{"compound": "AlKS2", "space_group": "#15", "system": "(001) facet, 7.6 Å thick film", "method": "LDA", "remark": "doubtful: it includes the strain energy of another functional's geometry", "surface energy per unit area [J m-2]": 0.66}
{"compound": "Cd2HgMgTe4", "space_group": "#160", "system": "(11-20) facet, 6.9 Å thick film", "method": "HISS", "remark": "doubtful: it includes the strain energy of another functional's geometry", "surface energy per unit area [J m-2]": 0.29}